compound & case & theory & remark & result \\
\hline
transition state of the gas-phase protolysis Al(CH3CH(CH3)O)(CH3)2 + HI → Al(CH3CH(CH3)O)(CH3)I + CH4 & via the spin-singlet route & ωB97X-D3(BJ) & - & absolute frequency of the imaginary mode 620 cm^-1; r_Al–H (extra reactant–reactant bond) 1.95 Å; Al-H Mayer bond order (extra bond between the reactants) 0.12; Σq_Hirshfeld (atoms of reactant 1) -0.05 e \\
the transition state of the gas-phase oxidative addition Rh(hfac)(CO)2 + CH3OH → RhH(CH3O)(hfac)(CO)2 & singlet path; hfac: hexafluoroacetylacetonate & ωB97X-D3(BJ) & - & absolute frequency of the imaginary mode 1222 cm^-1; Σq_Hirshfeld (atoms of reactant 1) 0.14 e \\
saddle point of the gas-phase VCl$_4$ + HN(CH$_3$)$_2$ → V(N(CH$_3$)$_2$)Cl$_3$ + HCl protolysis step & S = 1/2 pathway & ωB97X-D3(BJ) & - & absolute frequency of the imaginary mode 865 cm^-1; Σq_Hirshfeld (atoms of reactant 1) -0.25 e; total spin population on the atoms of the first reactant 1.04 \\
transition state of the gas-phase protolysis TaH3Cp2 + HCOOH → TaH3(HCOO)Cp + CpH & via the spin-singlet route & ωB97X-D3(BJ) & - & absolute frequency of the imaginary mode 1049 cm^-1; Σq_Hirshfeld (atoms of reactant 1) 0.06 e \\
first-order saddle point on the gas-phase protolysis pathway from Sn(CH$_3$)$_3$Cl + HCl to Sn(CH$_3$)$_2$Cl$_2$ + CH$_4$ & via the spin-singlet route & ωB97X-D3(BJ) & - & absolute frequency of the imaginary mode 1125 cm^-1; Σq_Hirshfeld (atoms of reactant 1) 0.20 e \\
transition state of the gas-phase protolysis SiCl2(CH3)(N(CH3)2) + HCl → SiCl3N(CH3)2 + CH4 & via the spin-singlet route & ωB97X-D3(BJ) & - & absolute frequency of the imaginary mode 485 cm^-1; r_Si–H (extra reactant–reactant bond) 1.82 Å; Si-H Mayer bond order (extra bond between the reactants) 0.17; Σq_Hirshfeld (atoms of reactant 1) 0.23 e \\
transition state of the gas-phase protolysis MoH2(EtCp)2 + N2H4 → MoH(NH2NH)(EtCp)2 + H2 & via the spin-singlet route & ωB97X-D3(BJ) & - & absolute frequency of the imaginary mode 524 cm^-1; Σq_Hirshfeld (atoms of reactant 1) -0.10 e \\
first-order saddle point on the gas-phase protolysis pathway from MoI$_4$ + H$_2$O$_2$ to Mo(OOH)I$_3$ + HI & reaction in the triplet state & ωB97X-D3(BJ) & - & absolute frequency of the imaginary mode 794 cm^-1; Σq_Hirshfeld (atoms of reactant 1) -0.04 e; total spin population on the atoms of the first reactant 1.96 \\
the transition state of the gas-phase protolysis SiHF(CH3)2 + HF → SiHF2CH3 + CH4 & singlet path & ωB97X-D3(BJ) & - & absolute frequency of the imaginary mode 920 cm^-1; r_Si–H (extra reactant–reactant bond) 1.79 Å; Si-H Mayer bond order (extra bond between the reactants) 0.15; Σq_Hirshfeld (atoms of reactant 1) 0.11 e \\
transition state 3 of HF$_2$⁻/NH$_4$⁺ attack on the Sn-O bond of the SnO$_2$ model cluster Sn(OH)$_3$-OSn(OH)$_3$ in water & 3 further explicit waters, etchant at 1 mol/L, its parts already together, a path on which the metal first binds the new group; at this point: Sn-O breaks & B3LYP-D4/C-PCM & - & imaginary-mode frequency ν$_i$ (magnitude) 94 cm^-1 \\
first transition state of Zr-O bond breaking in the wet etching of ZrO$_2$ by aqueous HF$_2$⁻ (cluster model Zr(OH)$_3$-OZr(OH)$_3$) & 3 further explicit waters, etchant at 1 mol/L, a path on which the metal first binds the new group; at this point: Zr-F forms & B3LYP-D4/C-PCM & - & imaginary-mode frequency ν$_i$ (magnitude) 89 cm^-1; angle between the incoming and leaving groups at the reaction center 71 ° \\
the transition state of the gas-phase oxidative addition RuCl2(CO)2 + N2H4 → Ru(NH2)2Cl2(CO)2 & singlet path, step 2 of 2 & ωB97X-D3(BJ) & spin-contaminated & absolute frequency of the imaginary mode 730 cm^-1; Σq_Hirshfeld (atoms of reactant 1) -0.16 e; absolute net spin population of the first-reactant fragment 0.49 \\
the transition state of the gas-phase silylation Ru(Me-amd)2(CO)2 + SiH2Cl2 → Ru(Me-amd)(SiHCl2)(CO)2 + HMe-amd & singlet path; HMe-amd: N,N'-dimethylacetamidine, Me-amd: N,N'-dimethylacetamidinate & ωB97X-D3(BJ) & - & absolute frequency of the imaginary mode 34 cm^-1; r_Ru–H (extra reactant–reactant bond) 1.71 Å; Ru-H Mayer bond order (extra bond between the reactants) 0.38; r_N–Si (extra reactant–reactant bond) 2.03 Å; N-Si Mayer bond order (extra bond between the reactants) 0.53; Σq_Hirshfeld (atoms of reactant 1) 0.22 e \\
second transition state in the aqueous cleavage of the Si-N bond of Si(NH2)2(OH)-NHSiH3 (a cluster model of silicon nitride) by HF with acetic acid & 3 further explicit waters, etchant at 1 mol/L, its parts already together, associative path; at this point: H transfer & B3LYP-D4/C-PCM & - & imaginary-mode frequency ν$_i$ (magnitude) 769 cm^-1 \\
first-order saddle point on the gas-phase protolysis pathway from WF$_6$ + CH$_3$CH$_2$OH to W(CH$_3$CH$_2$O)F$_5$ + HF & via the spin-singlet route & ωB97X-D3(BJ) & - & absolute frequency of the imaginary mode 359 cm^-1; Σq_Hirshfeld (atoms of reactant 1) -0.13 e \\
first-order saddle point on the gas-phase protolysis pathway from MoCl$_2$I$_2$ + HI to MoClI$_3$ + HCl & reaction in the triplet state & ωB97X-D3(BJ) & - & absolute frequency of the imaginary mode 198 cm^-1; Σq_Hirshfeld (atoms of reactant 1) 0.06 e; total spin population on the atoms of the first reactant 1.91 \\
the transition state of the gas-phase protolysis Ga(CH3)2(NH2) + NH3 → Ga(CH3)(NH2)2 + CH4 & singlet path & ωB97X-D3(BJ) & - & absolute frequency of the imaginary mode 1569 cm^-1; r_Ga–H (extra reactant–reactant bond) 1.88 Å; Ga-H Mayer bond order (extra bond between the reactants) 0.15; Σq_Hirshfeld (atoms of reactant 1) -0.02 e \\
transition state of the gas-phase oxidative addition Rh(EtCp)(CO) + HF → RhH(EtCp)F(CO) & via the spin-singlet route & ωB97X-D3(BJ) & - & absolute frequency of the imaginary mode 1113 cm^-1; Σq_Hirshfeld (atoms of reactant 1) 0.25 e \\
the transition state of the gas-phase ligand exchange WBr5 + SiH2Cl2 → WBr4Cl + SiH2BrCl & doublet path & ωB97X-D3(BJ) & - & absolute frequency of the imaginary mode 131 cm^-1; Σq_Hirshfeld (atoms of reactant 1) 0.03 e; total spin population on the atoms of the first reactant 0.96 \\
transition state of the gas-phase oxidative addition IrCp + CH3OH → IrH(CH3O)Cp & reaction in the triplet state & ωB97X-D3(BJ) & - & absolute frequency of the imaginary mode 1356 cm^-1; Σq_Hirshfeld (atoms of reactant 1) 0.03 e; total spin population on the atoms of the first reactant 1.69 \\
transition state of the gas-phase protolysis MgCp2 + CH3OH → Mg(CH3O)Cp + CpH & via the spin-singlet route & ωB97X-D3(BJ) & - & absolute frequency of the imaginary mode 723 cm^-1; Σq_Hirshfeld (atoms of reactant 1) 0.18 e \\
the transition state of the gas-phase silylation Mo(CH2CHCH2)4 + SiH4 → Mo(CH2CHCH2)3(SiH3) + CH3CHCH2 & singlet path & ωB97X-D3(BJ) & - & absolute frequency of the imaginary mode 704 cm^-1; r_Mo–H (extra reactant–reactant bond) 1.69 Å; Mo-H Mayer bond order (extra bond between the reactants) 0.46; r_C–Si (extra reactant–reactant bond) 2.61 Å; C-Si Mayer bond order (extra bond between the reactants) 0.16; Σq_Hirshfeld (atoms of reactant 1) 0.11 e \\
transition state of the gas-phase ligand exchange MoO2(acac)2 + SiH3N(CH3)2 → MoO2(N(CH3)2)(acac) + SiH3OC(CH3)(CHC(CH3)(O)) & singlet path, step 1 of 2; acac: acetylacetonate & ωB97X-D3(BJ) & - & absolute frequency of the imaginary mode 81 cm^-1; Σq_Hirshfeld (atoms of reactant 1) 0.00 e \\
first-order saddle point on the gas-phase protolysis pathway from GeH$_3$F + HF to GeH$_2$F$_2$ + H$_2$ & via the spin-singlet route & ωB97X-D3(BJ) & - & absolute frequency of the imaginary mode 1087 cm^-1; r_Ge–H (extra reactant–reactant bond) 1.86 Å; Ge-H Mayer bond order (extra bond between the reactants) 0.19; Σq_Hirshfeld (atoms of reactant 1) 0.15 e \\
the transition state of the gas-phase ligand exchange WCl6 + Al(N(CH3)2)3 → W(N(CH3)2)Cl5 + Al(N(CH3)2)2Cl & singlet path, step 1 of 2 & ωB97X-V & - & absolute frequency of the imaginary mode 87 cm^-1; Σq_Hirshfeld (atoms of reactant 1) 0.17 e \\
hydrolysis TS of the W-O bond in the WO$_3$ cluster model WO$_2$(OH)-OWO$_2$OH, solvated in water & 3 further explicit waters, in pure water, hydrolysis; at this point: W-O breaks & B3LYP-D4/C-PCM & - & imaginary-mode frequency ν$_i$ (magnitude) 46 cm^-1 \\
transition state of the gas-phase insertion TaH3Cp2 + GeH2 → TaH2(GeH3)Cp2 & via the spin-singlet route & ωB97X-D3(BJ) & - & absolute frequency of the imaginary mode 126 cm^-1; Σq_Hirshfeld (atoms of reactant 1) 0.31 e \\
transition state of the gas-phase oxidative addition Rh(EtCp)(CO) + CH3OH → RhH(CH3O)(EtCp)(CO) & via the spin-singlet route & ωB97X-D3(BJ) & - & absolute frequency of the imaginary mode 1176 cm^-1; Σq_Hirshfeld (atoms of reactant 1) 0.19 e \\
the first transition state in the aqueous cleavage of the Sn-O bond of Sn(OH)3-OZn(OH)(H2O)2 (a cluster model of an oxide of In, Ga, Zn or Sn, such as IGZO or ITO) by HCl & 3 further explicit waters, etchant at 1 mol/L, its parts already together, a path on which the metal first binds the new group; at this point: Sn-Cl forms & B3LYP-D4/C-PCM & - & imaginary-mode frequency ν$_i$ (magnitude) 38 cm^-1 \\
first-order saddle point on the gas-phase protolysis pathway from Ga(C$_2$H$_5$)$_2$I + HI to Ga(C$_2$H$_5$)I$_2$ + C$_2$H$_6$ & via the spin-singlet route & ωB97X-D3(BJ) & - & absolute frequency of the imaginary mode 910 cm^-1; r_Ga–H (extra reactant–reactant bond) 1.89 Å; Ga-H Mayer bond order (extra bond between the reactants) 0.13; Σq_Hirshfeld (atoms of reactant 1) 0.00 e \\
the transition state of the gas-phase abstraction Cu(Me-amd) + NH2 → Cu(CH3NC(CH3)NCH2) + NH3 & doublet path; Me-amd: N,N'-dimethylacetamidinate & ωB97X-D3(BJ) & - & absolute frequency of the imaginary mode 470 cm^-1; r_Cu–N (extra reactant–reactant bond) 1.87 Å; Cu-N Mayer bond order (extra bond between the reactants) 0.68; Σq_Hirshfeld (atoms of reactant 1) 0.20 e; total spin population on the atoms of the first reactant 0.79 \\
transition state of the gas-phase silylation Ni(acac)2 + SiH2Cl2 → Ni(SiHCl2)(acac) + Hacac & singlet path; Hacac: acetylacetone (enol), acac: acetylacetonate & ωB97X-D3(BJ) & - & absolute frequency of the imaginary mode 828 cm^-1; r_Ni–H (extra reactant–reactant bond) 1.58 Å; Ni-H Mayer bond order (extra bond between the reactants) 0.33; Σq_Hirshfeld (atoms of reactant 1) -0.03 e \\